Relaxed structures from a DFT study of interstitial O near the interface of Si4O5N2 on Si(001)

They can include metastable forms and reference structures, such as a clean host or a free molecule. Learned potentials proposed many of the starting structures, and made any amorphous part.

A periodic cell (H6N22O55Si154), relaxed in r2SCAN:
237
Lattice="11.5491 0 0 0 11.5491 0 -0.5436 -0.5228 28.8671" pbc="T T T"
O 10.936 7.334 0.13
O 3.263 11.345 0.319
O 0.339 11.388 0.302
Si 9.32 3.857 0.594
O 5.176 6.027 0.6
Si 4.589 7.535 0.649
Si 4.905 11.259 0.617
Si 10.252 11.492 0.579
Si 2.229 3.559 0.655
Si 5.238 3.297 0.847
Si 9.493 7.479 0.98
Si 2.284 7.59 0.988
Si 1.803 11.369 1.113
O 5.549 8.08 1.849
Si 9.558 1.835 1.891
Si 1.806 5.533 2.011
Si 9.538 9.6 1.969
Si 5.487 1.454 2.136
Si 5.488 5.25 2.054
Si 1.831 1.838 2.237
Si 9.387 5.554 2.222
Si 5.514 9.675 2.282
Si 1.799 9.425 2.351
Si 7.57 1.731 3.294
Si 11.365 1.884 3.448
Si 7.403 5.623 3.424
Si 11.413 5.571 3.422
Si 7.6 9.662 3.391
Si 3.652 5.57 3.506
Si 11.332 9.464 3.511
Si 3.696 1.73 3.628
Si 3.665 9.574 3.726
Si 7.493 3.666 4.745
Si 7.492 7.623 4.711
Si 7.579 -0.065 4.83
Si 11.354 7.507 4.811
Si 11.366 11.453 4.789
Si 3.696 3.693 4.913
Si 11.384 3.729 4.877
Si 3.69 7.524 4.869
Si 3.635 11.451 5.047
Si 9.405 7.538 6.136
Si 9.478 -0.106 6.196
Si 1.75 3.694 6.246
Si 5.637 3.682 6.219
Si 9.413 3.708 6.169
Si 1.731 7.539 6.188
Si 5.631 7.562 6.184
Si 5.649 11.426 6.222
Si 1.667 -0.11 6.258
Si 9.413 5.635 7.543
Si 1.707 9.477 7.537
Si 9.444 9.48 7.512
Si 1.721 1.786 7.614
Si 5.62 1.769 7.59
Si 9.453 1.795 7.571
Si 1.744 5.637 7.584
Si 5.639 5.634 7.554
Si 5.611 9.483 7.554
Si 3.677 1.754 8.921
Si 7.532 1.758 8.94
Si 3.694 5.637 8.922
Si 7.527 5.632 8.949
Si 11.35 5.632 8.927
Si 3.644 9.495 8.873
Si 7.535 9.489 8.907
Si 11.355 9.484 8.905
Si 11.361 1.78 8.96
Si -0.178 -0.163 10.311
Si 3.655 -0.169 10.282
Si 7.521 -0.162 10.316
Si -0.18 3.695 10.294
Si 3.681 3.677 10.261
Si 7.516 3.68 10.272
Si -0.177 7.585 10.273
Si 3.657 7.598 10.259
Si 7.527 7.583 10.279
Si 9.43 3.639 11.615
Si 1.767 3.654 11.634
Si 5.595 3.68 11.629
Si 9.458 7.602 11.627
Si 5.581 7.658 11.609
Si 1.759 -0.176 11.686
Si 5.561 -0.167 11.658
Si 9.452 -0.161 11.68
Si 1.742 7.557 11.655
Si 9.474 5.608 12.838
Si 5.536 5.691 12.844
Si 5.559 1.749 13.013
Si 1.751 5.582 12.959
Si 1.741 1.749 13.056
Si 9.437 1.753 13.053
Si 1.798 9.457 13.08
Si 5.612 9.518 13.109
Si 9.445 9.488 13.073
Si 7.512 5.766 14.043
Si -0.22 5.428 14.242
Si 3.692 5.665 14.302
Si -0.189 1.699 14.437
Si 7.475 1.708 14.38
Si 3.67 1.798 14.432
Si -0.159 9.412 14.4
Si 3.709 9.448 14.525
Si 7.552 9.615 14.512
Si 7.317 3.843 15.277
Si -0.132 7.35 15.522
Si 7.522 7.541 15.591
Si 3.608 3.796 15.733
Si -0.191 -0.245 15.81
Si 3.731 -0.115 15.814
Si -0.274 3.602 15.828
Si 3.73 7.46 15.87
Si 7.62 -0.034 16.059
Si 9.053 3.842 16.739
Si 5.615 4.427 16.794
Si 9.48 7.071 16.77
Si 5.774 6.781 16.947
Si 1.679 6.861 16.919
Si 1.744 0.146 17.027
Si 1.699 4.348 17.049
H 1.727 1.643 17.05
Si 5.577 -0.073 17.308
N 9.257 5.414 17.397
Si 9.68 -0.056 17.486
O 8.294 2.742 17.775
O 1.362 7.831 18.215
O 5.349 10.073 18.197
O 6.026 3.924 18.34
N 5.654 1.306 18.433
N 9.78 7.605 18.413
O 10.223 1.103 18.549
O 1.989 3.654 18.517
O 6.273 6.947 18.508
O 9.495 10.206 18.459
Si 6.894 2.575 18.605
Si 9.694 5.974 18.931
Si 1.838 -0.099 19.362
O 11.134 5.387 19.394
Si 9.399 8.908 19.422
Si 4.42 9.895 19.546
N 3.556 -0.147 19.615
O 3.405 8.622 19.568
Si 1.793 8.333 19.684
Si 4.541 1.273 19.791
Si 7.137 7.038 19.879
N 1.039 1.444 19.951
Si 1.931 2.984 19.998
N 7.804 8.638 19.996
Si 10.858 1.295 20.052
O 7.397 2.309 20.113
N 8.485 5.895 20.119
N 1.178 9.95 20.059
N 3.489 2.484 20.549
O 1.332 7.039 20.647
O 7.555 -0.32 20.76
Si 0.444 5.622 20.756
O 10.373 8.993 20.771
O 5.416 9.667 20.798
O 10.592 -0.039 20.915
O 10.143 2.476 20.921
O 1.337 4.237 20.929
H 6.152 6.811 20.937
Si 7.022 9.726 21.042
Si 7.047 1.157 21.225
Si -0.103 10.167 21.195
N 5.369 1.122 21.347
Si 8.992 5.601 21.728
N 10.745 5.677 21.974
H 2.91 0.505 22.098
Si 3.883 1.598 22.067
O 8.553 4.13 22.244
Si 9.225 2.659 22.273
O 8 1.602 22.453
O 8.111 6.681 22.565
O 7.343 9.277 22.577
O 0.57 10.398 22.665
Si 7.248 7.832 23.305
O 5.656 7.459 23.353
O 3.943 2.079 23.627
O 10.13 2.504 23.597
Si -0.43 5.893 23.632
O 0.073 7.466 23.812
H 1.275 4.263 23.899
O 10.399 8.289 23.959
Si 0.981 10.936 24.163
H 7.102 4.469 24.281
N 0.929 5.12 24.305
O 3.234 8.128 24.304
O 2.465 0.02 24.377
O 9.742 5.681 24.457
O -0.039 0.559 24.605
Si 4.712 7.542 24.668
Si 3.566 1.092 24.908
N 7.836 7.805 24.915
Si 10.437 1.703 24.966
N 7.161 5.004 25.138
N 0.869 9.559 25.165
Si 8.428 6.158 25.293
O 4.879 0.291 25.409
O 4.633 6.051 25.352
Si 10.862 8.937 25.427
Si 2.161 8.492 25.494
O 9.133 1.032 25.657
O 9.787 10.071 25.717
N 5.373 8.649 25.812
Si 1.369 5.486 25.945
O 11.01 2.789 26.003
Si 7.053 8.88 26.032
O 3.046 2.01 26.131
Si 5.776 5.175 26.145
O 1.786 7.031 26.083
N 7.23 10.607 26.052
Si 8.806 -0.385 26.375
O 2.536 4.515 26.482
O 10.914 7.89 26.638
Si 5.869 -0.059 26.661
O 2.923 9.301 26.664
N 5.144 3.703 26.795
N 8.891 6.185 26.925
Si 3.454 3.313 27.042
N 0.021 5.25 27.002
Si 4.431 9.091 27.165
O 6.442 1.308 27.315
Si -0.37 3.618 27.373
O 6.322 6.057 27.405
Si 10.485 6.519 27.396
O 7.468 8.416 27.541
Si 6.108 2.781 27.937
Si 7.65 6.828 27.929
N 5.039 10.549 27.872
O 9.064 -0.324 27.975
O 0.774 2.833 28.189
O 4.413 7.882 28.22
O 9.949 3.605 28.387
O 7.49 3.438 28.451
H 1.245 7.293 28.486
N 3.234 2.984 28.749

A periodic cell (H6N22O55Si154, charge -1, net moment 1 μB), relaxed in r2SCAN:
237
Lattice="11.5491 0 0 0 11.5491 0 -0.5436 -0.5228 28.8671" pbc="T T T"
O 10.898 7.335 0.119
O 3.297 11.337 0.334
O 0.393 11.364 0.307
Si 9.291 3.848 0.533
Si 10.297 11.42 0.503
O 5.113 6.041 0.584
Si 4.552 7.559 0.641
Si 4.942 11.268 0.619
Si 2.175 3.578 0.67
Si 5.159 3.289 0.821
Si 9.469 7.473 0.987
Si 2.257 7.607 1.022
Si 1.841 11.368 1.127
Si 9.56 1.802 1.8
O 5.549 8.086 1.822
Si 5.458 5.248 2.02
Si 1.796 5.544 2.035
Si 9.559 9.59 1.969
Si 5.48 1.47 2.134
Si 1.836 1.841 2.244
Si 9.401 5.527 2.194
Si 5.538 9.676 2.274
Si 1.818 9.441 2.387
Si 7.584 1.732 3.255
Si 11.348 1.868 3.411
Si 7.401 5.608 3.384
Si 11.404 5.57 3.428
Si 7.617 9.66 3.386
Si 3.656 5.575 3.51
Si 11.341 9.469 3.522
Si 3.698 1.732 3.637
Si 3.697 9.581 3.737
Si 7.502 3.663 4.722
Si 7.505 7.611 4.688
Si 7.585 -0.056 4.814
Si 11.36 7.509 4.812
Si 11.364 11.461 4.789
Si 3.705 3.697 4.916
Si 11.38 3.712 4.858
Si 3.706 7.528 4.872
Si 3.648 -0.092 5.058
Si 9.411 7.543 6.129
Si 5.667 -0.111 6.226
Si 9.478 -0.095 6.195
Si 1.751 3.692 6.235
Si 5.654 3.683 6.212
Si 9.417 3.711 6.16
Si 1.742 7.546 6.183
Si 5.651 7.565 6.176
Si 1.673 -0.103 6.257
Si 5.659 5.639 7.547
Si 9.43 5.643 7.533
Si 1.717 9.483 7.536
Si 9.451 9.486 7.509
Si 1.733 1.792 7.616
Si 5.639 1.78 7.598
Si 9.46 1.805 7.574
Si 1.754 5.64 7.573
Si 5.631 9.488 7.55
Si 3.691 1.765 8.926
Si 3.708 5.645 8.91
Si 7.547 5.649 8.939
Si 11.365 5.647 8.92
Si 3.66 9.502 8.87
Si 7.549 9.497 8.913
Si 11.367 9.493 8.904
Si 7.548 1.775 8.956
Si 11.373 1.792 8.962
Si -0.161 -0.153 10.312
Si 3.675 -0.163 10.285
Si 7.54 -0.155 10.325
Si -0.16 3.715 10.29
Si 3.697 3.695 10.261
Si 7.542 3.713 10.273
Si -0.16 7.596 10.276
Si 3.674 7.603 10.255
Si 7.548 7.59 10.284
Si 1.782 3.677 11.637
Si 5.617 3.719 11.62
Si 9.457 3.679 11.617
Si 9.48 7.618 11.636
Si 5.598 7.662 11.611
Si 1.778 -0.166 11.69
Si 5.581 -0.158 11.666
Si 9.474 -0.15 11.689
Si 1.763 7.566 11.66
Si 9.508 5.637 12.868
Si 5.546 5.711 12.873
Si 5.597 1.787 12.982
Si 9.461 1.786 13.031
Si 1.768 5.598 12.979
Si 1.763 1.768 13.051
Si 1.818 9.465 13.088
Si 5.636 9.516 13.115
Si 9.473 9.497 13.091
Si 7.534 5.79 14.059
Si -0.187 5.469 14.292
Si 3.695 5.69 14.343
Si -0.179 1.722 14.421
Si 7.506 1.743 14.355
Si 3.718 1.848 14.392
Si -0.128 9.413 14.426
Si 3.732 9.451 14.531
Si 7.575 9.623 14.525
Si 7.357 3.863 15.287
Si -0.094 7.377 15.616
Si 7.55 7.55 15.62
Si 3.814 -0.067 15.739
Si -0.17 -0.217 15.794
Si -0.24 3.61 15.839
Si 3.632 3.806 15.766
Si 3.711 7.483 15.928
Si 7.66 0.011 16.025
H 1.785 1.82 16.75
Si 1.819 0.323 16.848
Si 9.094 3.832 16.757
Si 5.654 4.446 16.804
Si 9.495 7.04 16.823
Si 5.773 6.801 16.947
Si 1.719 4.348 17.106
Si 1.692 6.824 17.061
Si 5.628 0.019 17.274
N 9.303 5.384 17.441
Si 9.685 -0.096 17.476
O 8.334 2.734 17.779
O 5.451 10.169 18.16
O 6.101 3.981 18.35
O 9.386 10.117 18.337
N 5.668 1.392 18.398
O 6.244 6.951 18.509
O 1.397 7.527 18.51
N 9.773 7.559 18.454
O 10.181 1 18.591
Si 6.936 2.607 18.617
O 1.972 3.746 18.614
Si 9.688 5.941 19.007
Si 1.859 0.055 19.138
O 3.434 8.771 19.357
Si 9.373 8.896 19.413
N 3.571 -0.053 19.502
Si 4.458 10.01 19.464
O 11.065 5.297 19.559
Si 1.829 8.608 19.641
N 1.089 10.173 19.597
N 1.013 1.434 19.82
Si 4.539 1.351 19.759
Si 7.101 7.03 19.888
Si 1.855 2.921 20.024
N 7.772 8.621 19.993
Si 10.866 1.145 20.093
O 7.413 2.294 20.121
N 8.416 5.866 20.139
N 3.45 2.501 20.558
O 10.338 9.003 20.706
O 7.547 -0.339 20.772
O 5.389 9.72 20.758
O 10.099 2.322 20.933
H 6.098 6.826 20.935
O 10.737 -0.179 20.96
Si 0.321 5.319 20.99
Si 6.994 9.709 21.034
O 1.022 3.827 21.093
O 1.204 8.388 21.114
Si 0.122 9.948 21.08
Si 7.034 1.138 21.224
O 1.643 6.221 21.192
N 5.353 1.149 21.31
Si 8.896 5.541 21.754
Si 3.857 1.58 22.047
H 2.901 0.471 22.069
N 10.599 5.728 22.089
O 8.518 4.037 22.211
Si 9.207 2.572 22.277
O 7.951 1.552 22.486
O 7.995 6.582 22.615
O 7.273 9.216 22.571
O 0.759 10.409 22.566
Si 7.171 7.78 23.313
O 5.58 7.419 23.375
O 3.938 2.032 23.619
O 10.116 2.435 23.595
H 1.574 5.669 23.645
Si 10.878 6.174 23.721
O 10.643 7.784 23.958
Si 1.042 10.865 24.081
N 0.821 5.567 24.324
O 2.526 -0.077 24.409
H 7.034 4.371 24.366
O 3.177 8.069 24.355
O 0.039 0.499 24.561
O 9.637 5.529 24.557
Si 4.661 7.518 24.698
Si 3.573 1.056 24.905
Si 10.512 1.632 24.928
N 7.776 7.746 24.924
N 0.839 9.453 25.062
N 7.071 4.949 25.195
Si 8.336 6.092 25.337
Si 10.854 8.748 25.251
O 4.921 0.318 25.427
O 4.564 6.038 25.397
O 9.746 9.908 25.424
O 9.236 0.923 25.646
Si 2.148 8.5 25.555
N 5.334 8.646 25.817
O -0.462 2.731 25.961
Si 1.312 5.582 25.974
Si 7.018 8.848 26.03
N 7.254 10.57 26.029
O 3.016 1.975 26.121
Si 5.697 5.159 26.186
Si 8.89 11.013 26.246
O 1.84 7.084 26.3
O 2.436 4.492 26.419
O 10.855 7.866 26.61
O 2.91 9.421 26.642
Si 5.924 -0.052 26.655
N 5.065 3.686 26.808
Si 3.368 3.305 27.008
N -0.047 5.243 26.982
N 8.809 6.169 26.967
Si 4.405 9.141 27.157
O 6.493 1.319 27.321
Si -0.416 3.595 27.312
O 6.246 6.056 27.439
Si 10.414 6.51 27.384
O 7.404 8.404 27.556
O 9.209 10.979 27.846
Si 6.047 2.767 27.936
N 5.071 10.569 27.873
Si 7.579 6.824 27.962
O 9.805 3.538 28.202
O 4.332 7.935 28.221
O 0.66 2.856 28.257
O 7.369 3.483 28.534
H 1.174 7.327 28.543
N 3.154 2.991 28.728

A periodic cell (H6N22O55Si154, charge -1, net moment 1 μB), relaxed in r2SCAN:
237
Lattice="11.5491 0 0 0 11.5491 0 -0.5436 -0.5228 28.8671" pbc="T T T"
O 10.959 7.331 0.187
O 3.31 11.338 0.309
O 0.401 11.374 0.301
Si 10.307 11.443 0.5
Si 2.207 3.591 0.634
Si 9.331 3.888 0.595
O 5.171 6.047 0.587
Si 4.598 7.561 0.627
Si 4.956 11.271 0.597
Si 5.226 3.312 0.845
Si 9.502 7.478 0.995
Si 2.296 7.607 0.992
Si 1.855 11.37 1.108
Si 9.573 1.813 1.812
O 5.581 8.099 1.812
Si 5.484 5.27 2.04
Si 1.797 5.551 2.008
Si 9.559 9.603 1.959
Si 5.494 1.468 2.127
Si 1.84 1.85 2.211
Si 9.379 5.558 2.243
Si 5.543 9.687 2.267
Si 1.824 9.436 2.36
Si 7.589 1.735 3.258
Si 11.362 1.87 3.407
Si 7.392 5.631 3.426
Si 11.41 5.579 3.425
Si 7.62 9.67 3.383
Si 3.649 5.577 3.496
Si 11.346 9.468 3.505
Si 3.697 1.736 3.614
Si 3.694 9.575 3.72
Si 7.494 3.662 4.729
Si 7.493 7.631 4.708
Si 7.582 -0.053 4.814
Si 11.354 7.513 4.809
Si 11.364 11.457 4.777
Si 3.696 3.696 4.902
Si 11.378 3.715 4.851
Si 3.694 7.526 4.865
Si 3.636 11.456 5.035
Si 9.402 7.54 6.135
Si 1.665 -0.113 6.245
Si 9.475 -0.103 6.188
Si 1.743 3.686 6.228
Si 5.638 3.676 6.208
Si 9.411 3.704 6.157
Si 1.731 7.541 6.181
Si 5.633 7.563 6.181
Si 5.651 11.43 6.21
Si 5.638 5.629 7.545
Si 9.407 5.631 7.536
Si 1.698 9.477 7.53
Si 5.604 9.486 7.547
Si 9.433 9.482 7.51
Si 1.713 1.78 7.602
Si 5.615 1.767 7.585
Si 9.444 1.794 7.567
Si 1.735 5.631 7.568
Si 3.666 1.743 8.91
Si 7.522 1.754 8.94
Si 3.685 5.63 8.906
Si 7.519 5.624 8.947
Si 11.343 5.627 8.919
Si 3.635 9.49 8.865
Si 7.523 9.485 8.908
Si 11.346 9.48 8.901
Si 11.355 1.773 8.953
Si 3.664 3.668 10.242
Si 3.642 7.589 10.247
Si -0.191 -0.169 10.309
Si 3.64 -0.178 10.277
Si 7.503 -0.167 10.32
Si -0.19 3.689 10.288
Si 7.501 3.673 10.277
Si -0.19 7.579 10.269
Si 7.511 7.575 10.279
Si 1.758 3.644 11.624
Si 9.421 3.629 11.613
Si 5.563 3.667 11.619
Si 5.558 7.646 11.609
Si 9.444 7.593 11.626
Si 1.746 -0.19 11.685
Si 5.538 -0.177 11.661
Si 9.438 -0.17 11.68
Si 1.73 7.546 11.652
Si 9.46 5.597 12.838
Si 5.492 5.674 12.838
Si 1.729 1.739 13.047
Si 5.519 1.743 13.012
Si 1.736 5.567 12.955
Si 9.424 1.743 13.054
Si 1.779 9.441 13.084
Si 5.583 9.506 13.115
Si 9.425 9.477 13.074
Si 7.475 5.741 14.013
Si -0.229 5.406 14.242
Si 3.658 5.656 14.322
Si -0.191 1.676 14.431
Si 7.441 1.705 14.356
Si -0.179 9.392 14.404
Si 3.635 1.783 14.452
Si 3.682 9.438 14.544
Si 7.526 9.606 14.51
Si 7.297 3.833 15.27
Si -0.16 7.325 15.526
Si 7.468 7.507 15.553
Si -0.189 -0.26 15.807
Si 3.678 -0.128 15.847
Si -0.286 3.573 15.828
Si 3.57 3.785 15.755
Si 3.682 7.45 15.9
Si 7.577 -0.016 16.033
Si 9.036 3.791 16.734
Si 9.416 6.993 16.709
Si 5.593 4.412 16.79
Si 5.742 6.764 16.948
Si 1.623 6.867 16.979
Si 1.705 0.083 17.115
H 1.695 1.583 17.124
Si 1.661 4.341 17.09
Si 5.54 -0.071 17.32
Si 9.638 -0.035 17.424
N 9.266 5.351 17.397
O 8.254 2.689 17.744
O 5.32 10.078 18.206
O 6.018 3.916 18.329
N 9.66 7.585 18.306
O 1.299 7.826 18.275
O 9.323 10.196 18.299
N 5.612 1.306 18.442
O 10.219 1.078 18.508
O 6.268 6.913 18.497
Si 6.866 2.555 18.603
O 1.93 3.642 18.554
Si 9.677 5.99 18.92
Si 9.337 8.916 19.296
Si 1.799 -0.151 19.493
O 11.117 5.465 19.456
O 3.378 8.626 19.54
Si 4.392 9.894 19.56
N 3.534 -0.146 19.65
Si 1.759 8.351 19.747
Si 4.505 1.279 19.818
Si 7.132 7.039 19.874
Si 10.831 1.229 20.039
N 1.011 1.419 19.979
Si 1.875 2.97 20.043
N 7.762 8.649 19.958
O 7.389 2.301 20.101
N 8.485 5.907 20.121
N 1.179 9.922 20.217
O 10.421 8.945 20.47
N 3.452 2.493 20.58
O 1.382 7.03 20.707
O 7.52 -0.319 20.77
O 10.513 -0.106 20.844
Si 0.433 5.668 20.827
O 5.391 9.663 20.809
O 10.133 2.441 20.88
H 6.144 6.81 20.929
O 1.275 4.235 20.968
Si 7.003 9.718 21.035
Si 7.04 1.165 21.232
N 5.361 1.159 21.358
Si -0.212 10.116 21.361
Si 9.024 5.616 21.728
Si 3.886 1.629 22.104
N 10.754 5.834 22.055
H 2.927 0.531 22.174
O 8.636 4.115 22.198
Si 9.265 2.629 22.256
O 7.997 1.62 22.452
O 8.115 6.667 22.559
O 7.321 9.252 22.568
O 0.845 10.94 22.581
O 10.701 9.513 22.746
Si 7.259 7.81 23.298
O 5.676 7.402 23.358
O 10.202 2.406 23.552
O 3.992 2.132 23.66
H 1.25 4.528 23.803
Si 10.979 6.032 23.761
Si 1.088 11.051 24.166
N 0.89 5.322 24.314
O 3.286 8.118 24.276
H 7.137 4.355 24.412
O 9.617 5.413 24.427
O 10.88 7.525 24.357
O 2.606 0.012 24.501
Si 4.747 7.528 24.671
O 0.142 0.645 24.838
Si 3.658 1.139 24.949
N 7.863 7.762 24.903
Si 10.505 1.713 24.981
N 0.917 9.535 24.996
N 7.146 4.975 25.209
Si 8.435 6.101 25.306
O 5.011 0.394 25.433
O 4.639 6.063 25.404
Si 2.223 8.553 25.443
Si 10.973 8.792 25.355
O 9.818 9.919 25.474
O 9.22 0.95 25.614
N 5.412 8.65 25.798
Si 1.387 5.578 25.945
O 10.906 2.903 25.997
Si 7.095 8.862 26.011
N 7.303 10.584 26.02
O 1.817 7.122 26.099
O 3.089 2.042 26.164
Si 5.777 5.188 26.195
Si 8.934 11.036 26.242
O 2.538 4.559 26.459
O 2.975 9.393 26.599
Si 5.983 -0.039 26.665
N 5.147 3.72 26.837
O 10.983 8.085 26.842
N 8.954 6.252 26.92
N 0.048 5.345 27.012
Si 3.45 3.36 27.051
Si 4.465 9.129 27.132
O 6.539 1.317 27.369
Si -0.386 3.714 27.358
O 6.355 6.077 27.44
Si 10.537 6.636 27.432
O 7.484 8.432 27.54
O 9.224 -0.494 27.848
Si 7.692 6.853 27.927
N 5.105 10.566 27.858
Si 6.125 2.786 27.954
O 0.763 2.899 28.153
O 4.382 7.92 28.195
O 9.962 3.704 28.415
O 7.487 3.483 28.477
H 1.259 7.329 28.495
N 3.221 3.025 28.758

A periodic cell (H6N22O55Si154), relaxed in HSE06:
237
Lattice="11.5491 0 0 0 11.5491 0 -0.5436 -0.5228 28.8671" pbc="T T T"
O 10.911 7.31 0.168
O 0.387 11.346 0.316
O 3.297 11.313 0.335
Si 10.295 11.417 0.504
Si 2.194 3.553 0.633
Si 9.296 3.838 0.593
O 5.144 6.028 0.606
Si 4.938 11.246 0.624
Si 4.568 7.537 0.669
Si 5.191 3.29 0.825
Si 9.468 7.45 1.005
Si 2.269 7.579 1.036
Si 1.84 11.345 1.127
Si 9.562 1.783 1.825
O 5.557 8.075 1.844
Si 5.461 5.237 2.046
Si 1.79 5.511 2.025
Si 9.549 9.58 1.969
Si 5.481 1.457 2.128
Si 1.837 1.827 2.224
Si 9.366 5.52 2.239
Si 5.529 9.663 2.292
Si 1.812 9.419 2.388
Si 7.579 1.714 3.264
Si 11.357 1.854 3.414
Si 7.38 5.603 3.429
Si 11.399 5.551 3.429
Si 7.613 9.651 3.395
Si 3.64 5.554 3.511
Si 11.334 9.451 3.521
Si 3.696 1.721 3.626
Si 3.685 9.563 3.743
Si 7.494 3.642 4.736
Si 7.494 7.609 4.71
Si 7.581 -0.068 4.822
Si 11.354 7.491 4.812
Si 11.365 11.444 4.786
Si 3.7 3.679 4.917
Si 11.378 3.696 4.862
Si 3.695 7.508 4.875
Si 3.641 11.447 5.052
Si 9.406 7.525 6.135
Si 9.478 -0.111 6.192
Si 1.747 3.675 6.237
Si 5.644 3.664 6.218
Si 9.413 3.692 6.162
Si 1.734 7.528 6.186
Si 5.637 7.551 6.187
Si 5.657 11.422 6.223
Si 1.668 11.43 6.255
Si 9.421 5.622 7.536
Si 1.712 9.469 7.534
Si 9.447 9.471 7.505
Si 1.727 1.775 7.615
Si 5.628 1.761 7.598
Si 9.457 1.786 7.571
Si 1.747 5.622 7.575
Si 5.65 5.621 7.551
Si 5.617 9.477 7.552
Si 3.682 1.747 8.925
Si 7.542 1.751 8.945
Si 3.7 5.627 8.913
Si 7.538 5.625 8.944
Si 11.357 5.624 8.92
Si 3.65 9.49 8.871
Si 7.543 9.481 8.905
Si 11.36 9.478 8.899
Si 11.367 1.772 8.959
Si -0.169 -0.171 10.308
Si 3.666 -0.176 10.285
Si 7.533 -0.172 10.317
Si -0.169 3.691 10.29
Si 3.69 3.675 10.261
Si 7.531 3.679 10.27
Si -0.169 7.579 10.265
Si 3.664 7.588 10.251
Si 7.54 7.575 10.277
Si 9.445 3.644 11.613
Si 1.775 3.654 11.634
Si 5.609 3.683 11.621
Si 1.75 7.55 11.649
Si 9.473 7.599 11.625
Si 5.589 7.65 11.602
Si 1.767 -0.181 11.684
Si 5.576 -0.174 11.659
Si 9.464 -0.167 11.681
Si 9.495 5.61 12.844
Si 5.551 5.689 12.845
Si 5.581 1.754 12.999
Si 9.451 1.756 13.042
Si 1.759 5.582 12.963
Si 1.751 1.748 13.051
Si 1.809 9.449 13.075
Si 5.626 9.506 13.107
Si 9.461 9.482 13.075
Si 7.53 5.776 14.041
Si -0.205 5.44 14.263
Si 3.704 5.657 14.3
Si -0.183 1.706 14.43
Si 7.494 1.724 14.369
Si 3.692 1.794 14.408
Si -0.14 9.412 14.404
Si 3.719 9.432 14.517
Si 7.567 9.604 14.511
Si 7.347 3.859 15.28
Si -0.111 7.363 15.554
Si 7.557 7.533 15.607
Si 3.621 3.779 15.721
Si -0.182 -0.233 15.801
Si 3.751 -0.118 15.783
Si -0.263 3.602 15.835
Si 3.753 7.446 15.87
Si 7.627 -0.025 16.029
Si 9.07 3.861 16.762
Si 5.623 4.419 16.775
Si 9.512 7.073 16.818
H 1.754 1.727 16.91
Si 1.712 6.799 16.91
Si 5.801 6.766 16.946
Si 1.769 0.225 16.97
Si 1.722 4.327 17.049
Si 5.588 -0.077 17.282
N 9.322 5.418 17.446
Si 9.667 -0.054 17.458
O 8.28 2.751 17.761
O 5.382 10.067 18.163
O 6.005 3.902 18.319
O 1.434 7.604 18.327
N 5.648 1.288 18.411
O 9.441 10.209 18.42
O 10.193 1.111 18.516
O 6.319 6.908 18.501
N 9.814 7.619 18.461
Si 6.88 2.562 18.585
O 2.005 3.756 18.575
Si 9.741 5.986 18.987
Si 1.844 0.048 19.301
O 3.59 8.444 19.418
Si 9.378 8.945 19.43
O 11.153 5.379 19.502
Si 4.441 9.84 19.49
N 3.55 -0.204 19.575
Si 4.544 1.222 19.772
Si 2.083 7.89 19.76
N 0.983 1.517 19.868
Si 7.158 7.023 19.886
Si 10.804 1.394 20.009
Si 1.918 2.978 20.004
N 7.79 8.635 20.001
O 7.382 2.283 20.086
N 8.512 5.901 20.148
N 0.983 10.35 20.11
N 3.469 2.42 20.523
O 1.524 9.141 20.647
O 1.689 6.61 20.702
O 7.543 -0.34 20.799
O 10.118 2.612 20.848
O 10.29 9.156 20.798
O 5.399 9.665 20.779
Si 0.477 5.495 20.869
H 6.159 6.791 20.933
O 10.422 0.164 20.982
O 1.25 4.058 21.057
Si 6.998 9.709 21.056
Si 7.044 1.15 21.215
N 5.363 1.097 21.324
Si -0.278 10.38 21.26
Si 9.029 5.631 21.758
Si 3.872 1.545 22.046
N 10.779 5.833 22.047
H 2.907 0.443 22.075
Si 9.248 2.672 22.248
O 8.617 4.156 22.275
O 7.995 1.646 22.421
O 8.118 6.698 22.567
O 7.293 9.25 22.592
O 0.361 10.516 22.746
Si 7.226 7.805 23.321
O 5.642 7.41 23.374
O 10.178 2.392 23.536
O 3.949 2.016 23.605
Si 10.974 6.156 23.736
H 1.235 4.684 23.784
O 10.816 7.739 24.082
Si 0.963 10.943 24.212
H 7.09 4.382 24.349
N 0.865 5.448 24.331
O 3.232 8.083 24.337
O 2.485 -0.039 24.362
O 9.649 5.545 24.464
Si 4.708 7.503 24.694
O 0.069 0.606 24.783
Si 3.576 1.046 24.898
N 7.829 7.752 24.924
Si 10.448 1.691 24.966
N 0.877 9.496 25.117
N 7.12 4.958 25.177
Si 8.389 6.096 25.323
Si 10.907 8.762 25.345
O 4.893 0.261 25.419
O 4.612 6.023 25.381
O 9.785 9.918 25.439
Si 2.196 8.512 25.53
O 9.169 0.922 25.596
N 5.372 8.611 25.83
O 10.887 2.848 25.993
Si 1.352 5.56 25.981
Si 7.05 8.829 26.042
N 7.26 10.55 26.032
O 3.045 1.986 26.101
Si 5.746 5.148 26.174
O 1.799 7.093 26.208
Si 8.888 11.016 26.247
O 2.486 4.492 26.413
O 2.957 9.382 26.644
Si 5.911 -0.087 26.652
O 10.884 7.931 26.726
N 5.108 3.679 26.801
N 8.878 6.171 26.946
Si 3.412 3.3 27.009
N 0.009 5.275 27.027
Si 4.443 9.096 27.177
O 6.457 1.292 27.3
Si -0.414 3.643 27.367
O 6.305 6.03 27.428
Si 10.463 6.531 27.433
O 7.449 8.382 27.556
O 9.223 11.018 27.839
Si 6.08 2.749 27.931
Si 7.633 6.8 27.949
N 5.087 10.532 27.884
O 0.725 2.839 28.172
O 4.351 7.894 28.235
O 9.917 3.639 28.396
O 7.451 3.406 28.474
H 1.215 7.294 28.544
N 3.192 2.985 28.72
